crystal; space group; case; method; remark; result
SbSI; C2/m; point defect Sb_i^{0}, 36-atom supercell; r²SCAN+D3(BJ); -; maximum displacement of a host atom from its unrelaxed position 0.828 angstrom
SrMg2Zn2; I4/mmm; point defect Sr_Zn^{0}, 25-atom supercell; r2SCAN meta-GGA; -; "mean radial shift ⟨Δr⟩ of the defect's first neighbours (negative if inward) 0.267 angstrom; maximum displacement of a host atom from its unrelaxed position 0.744 angstrom"
BeCuGaSe3; Cm; (010) face, t_film = 7.7 Å; HSE06 hybrid DFT; -; calculated Eg^dir 2.629 eV
Ag2HgSnS3Te; Cm; (010) face, t_film = 8.2 Å; BEEF-vdW; -; valence band maximum below the vacuum level 6.2 eV
AuAl; Pnma; Fe substituting for Au, 12.5% Fe; r2SCAN meta-GGA; doubtful; net magnetic moment of the simulation cell (spin only) 1.817 μB
huntite-type YbAl3B4O12; -; point defect Va_B^{0} (site 1 of 2), 40-atom simulation cell, with respect to the elemental phases; SCAN; doubtful: it includes the strain energy of another functional's geometry; defect formation enthalpy ΔHf 11.6 eV
Hf2Si; I4/mcm; (100) face, t_film = 6.5 Å; HSE06 hybrid DFT; -; mean density of states in a window of roughly ±0.2 eV centred on EF 0.474 states/eV per atom
TaNb2Ge2; P4/mbm; (101) face, t_film = 9.4 Å; HSE06 hybrid DFT; -; mean density of states in a window of roughly ±0.2 eV centred on EF 0.381 states/eV per atom
Sr2NiGe; R3m; point defect Al_Ge, sublattice concentration 1/7; r2SCAN meta-GGA; -; ΔE_sub 1.0 eV
Cu5Sn; F-43m; Zn substituting for Sn, 1 in 4; HSE06 hybrid DFT; -; mean density of states in a window of roughly ±0.4 eV centred on EF 0.304 states/eV per atom
Hf3ZrS2Se6; -; sheet; HSEsol; -; "calculated largest energy gap near the Fermi level 1.401 eV; calculated electronic gap between occupied and empty levels 1.401 eV"
MnRh3Ga2; P-3m1; (11-20) face, t_film = 6.3 Å; HSEsol; doubtful: it includes the strain energy of another functional's geometry; surface formation energy 2.1 J/m2
Pd2Au2Ag3; C2/m; (100) surface, 8.8 Å film; vdW-DF-C09; doubtful; work function φ 4.6 eV
CaRhSn2; -; (001) film, thickness ~15 Å, In replacing the outermost Sn atoms; HSE06 hybrid DFT; -; calculated bandgap 0.0 eV
Ca5Sn2Sb; Fmmm; point defect Zn_Sn, sublattice concentration 1/8; r²SCAN+SOC; doubtful: it includes the strain energy of another functional's geometry; ΔE_sub 1.7 eV
WS2O; Cmme; -; r2SCAN meta-GGA; -; K0 35 GPa